First-principles data

- ZrTe [P63mc]: PBEsol energy relative to the I41md phase 600.7 meV per atom
- HfPtO4 [Cmmm], started as Cmmm: r2SCAN+rVV10 (remark: doubtful: it includes the strain energy of another functional's geometry) energy relative to the I41md phase -19.01 meV per atom